{"compound": "asymmetric (-7 -4 5)/(1 -2 1) grain boundary with 90° misorientation in θ-CuAl2", "method": "RPBE", "remark": "not checked against measurements", "γGB [J/m2]": 0.38}